binary-encounter-Bethe (BEB) theory on Hartree-Fock orbitals with an ωB97M-V threshold predicts that gaseous TiOI2 (name: diiodooxotitanium) (remark: not checked against measurements; Hartree-Fock's electronic state may differ from DFT's) has a total electron-impact ionization cross section Q_ion(70 eV) of 14.0 Å², a total electron-impact ionization cross section Q_ion(100 eV) of 13.2 Å², a total electron-impact ionization cross section Q_ion(200 eV) of 10.0 Å², a total electron-impact ionization cross section Q_ion(500 eV) of 5.74 Å² and a total electron-impact ionization cross section Q_ion(1000 eV) of 3.45 Å².
PBEsol ΔSCF on r2SCAN+rVV10 geometries predicts that an S atom (bonded to H and C, and to Ti of the surface) of intact adsorbed EtSH on bare C54-phase TiSi2(001) (θ = 0.64 nm⁻²) (remark: its lab check passed, but had no case like this; the thin slab distorts; the surface is metastable, as it has a lower form) has a S 2p3/2 core-level binding energy (CLBE, Fermi-level reference, aligned to one measured peak) of 163.88 eV.
r2SCAN+rVV10 gives the etch step *NH + HBr(g) → Br (on 1 Ga) + *NH-H (HBr splitting its H-Br bond) on GaN(10-10) with each surface Ga terminated by one F and each surface N by one H (0.99 nm² surface cell) a zero-point energy term ΔZPE in the reaction barrier from the adsorbed state of -0.05 eV, a zero-point energy correction to the TS energy with respect to the isolated reactants of -0.02 eV, a ΔZPE for reactant adsorption of 0.03 eV and a vibrational zero-point correction to the product energy with respect to the infinitely separated reactants of 0.16 eV.
r2SCAN predicts that Cl solute at the Σ5(310)[001] STGB in fcc Cu (areal solute density 1/0.81 nm⁻²) (remark: only its sign was checked against measurements) has an effect of solute on work of separation, per solute atom, Rice-Wang (positive = cohesion-enhancing, negative = embrittling), ground-state solute site on either fracture surface of -2.99 eV and a change in work of separation per unit area (solute at its most stable site on either fracture surface) of -0.59 J/m2.
LAK on r2SCAN geometries predicts that an O atom (bonded to 1 In, 2 Ga and 1 Zn; 2.84 Å from the defect) at an O vacancy (charge +2; the missing O was bonded to 3 In; nearest metals In at 2.3 Å, In at 2.6 Å, In at 2.7 Å, Ga at 2.8 Å and Ga at 3.1 Å) in melt-quenched amorphous InGaZnO4 (quench rate 3 K/ps) (remark: such values missed their lab check; a learned potential made the glass) has a C_Q(¹⁷O) of -1.50 MHz.
scalar-relativistic PBE0 predicts that the Ni–Ba pair (neutral atoms, isolated) (for the lowest-energy unrestricted determinant found) (remark: unlike r2SCAN's) has a Nα − Nβ at R = 0.6 Å of 2.
HISS predicts that N on O's site in amorphous Ga-Zn oxide (Ga:Zn = 5:1) (at an O site originally bonded to Ga at 1.81 Å, Ga at 1.84 Å, Zn at 2.08 Å, Fermi level at the conduction band minimum, against ½N2 and ½O2) (remark: a learned potential made the glass; not checked against measurements, and a related check on crystals missed; one site in one model) has an energy required to form the defect in charge state +1 of 7.17 eV and an energy required to form the defect in charge state -1 of 2.99 eV.
r2SCAN-D4//ωB97X-D3(BJ) predicts that the gas-phase dissociative ionization e⁻ + CdMe2 → CdMe⁺ + CH3 + 2 e⁻ (remark: not checked against measurements) has a thermodynamic threshold energy at 0 K of 9.58 eV.
LAK predicts that F on O's site in a stack of amorphous SiO2 between W(110) electrodes with 1.8 more O per nm² (3.0 Å from the electrode's outer plane at interface 1, at a site bonded to 1 Si + 2 W, 8.8×10¹³ per cm²) (remark: one site in one model; the defect moves or rebonds away from this site; includes a wider rearrangement of the stack; not checked against measurements) has an E_form (EF = electrode Fermi level, μ referenced to molecular F2 and O2) of -0.88 eV.
harmonic transition-state theory on optB88-vdW//rev-vdW-DF2 predicts that the loss of one O atom from adsorbed OSiO to the Al/Ir-terminated IrAl(110) surface, leaving SiO* and O* (remark: the same calculation in rev-vdW-DF2 missed its lab check on barriers) has a log10 of the forward rate coefficient in s⁻¹ at 200 °C of -0.8, a log10 of the forward rate coefficient in s⁻¹ at 300 °C of 1.6 and a log10 of the forward rate coefficient in s⁻¹ at 400 °C of 3.3.
rev-vdW-DF2 gives an ordered monolayer of the alcohol C8H18O (R-OH → RO* + H*, R = octyl, H* on a surface anion) on bare monoclinic HfO2(001) (3.79 molecules per nm², 1 per cell) a no. of gauche bonds in tails of 0 per cell, a number of adsorbate–surface bonds averaged over the molecules of 2 per molecule and an average distance from the adsorbate's O to the surface Hf atoms it is bonded to of 2.16 Å.
ωB97M-V/C-PCM//B3LYP-D4 predicts that the aqueous cleavage of the Si-N bond of Si(NH2)2F-NHSiH3 (a cluster model of silicon nitride) by NH2OH (by its O) (3 additional explicit water molecules, 1 M etchant, associative mechanism) (remark: this method missed its lab check) has a G(reactant complex) − G(separated reactants) at 25 °C of 33.7 kJ mol⁻¹, a G_rel of the 1st TS (forming Si–O bond, 25 °C, zero at separated reactants) of 47.7 kJ mol⁻¹, a ΔG for forming the first intermediate, an adduct, from the separate reactants at 25 °C of 34.9 kJ mol⁻¹, a Gibbs free energy change from the isolated reactants to the second transition state (hydrogen transfer) at 25 °C of 36.8 kJ mol⁻¹, a Gibbs free energy of the second intermediate (adduct) relative to the separated reactants at 25 °C of 39.0 kJ mol⁻¹ and a G(INT3, adduct) − G(separated reactants) at 25 °C of -10.9 kJ mol⁻¹.
PBE0-D3(BJ) gives the gas-phase reaction Lu(OtBu)3 → Lu(OH)(OtBu)2 + Me2C=CH2 (remark: not checked against measurements) a single-step enthalpy barrier at 298 K of 264.9 kJ mol⁻¹ and an activation entropy ΔS‡ at T = 298 K and p = 1 bar for a single step of -7 J/(mol K).
r2SCAN-D4//ωB97X-D3(BJ) gives the gas-phase dissociative electron attachment e⁻ + ZnMe(Me-amd) → ZnMe + Me-amd⁻ (Me-amd: N,N'-dimethylacetamidinato) (remark: not checked against measurements) a thermodynamic threshold energy at 0 K of 1.89 eV.
RPBE + transition-state theory with a kT/h prefactor predicts that a normal As-As bond close to the interface between Al2O3 and the As-terminated In0.5Ga0.5As(001) surface (1.2 Å into the In0.5Ga0.5As from interface 2, the lower As-terminated (001) face of In0.5Ga0.5As against Al2O3, total charge 0, reaction: As-As + H2 → As-H + H-As) (remark: one path at one site in one model; a higher saddle may be missing; more than one step, with one saddle converged; not checked against measurements) has a log₁₀ of the forward reaction rate (s⁻¹) including zero-point energy at 125 °C of -2.1, a log₁₀ of the forward reaction rate (s⁻¹) including zero-point energy at 400 °C of 4.3, a log10(k_reverse [s⁻¹]) at 125 °C, incl. ZPE of 1.0 and a log10(k_reverse [s⁻¹]) at 400 °C, incl. ZPE of 6.1.
r2SCAN + Boltzmann transport gives fcc Cu(100) under a thin melt-quenched SiC layer (layer of 45 atoms per nm², mean of 2 samples, 102 Å² surface cell) (remark: this method missed its lab check; a learned potential made the layer) a surface diffuseness 1 − p (0 = fully specular) of 0.971 and a Δρ·d per surface, thick-film limit of 11.08 μΩ cm nm.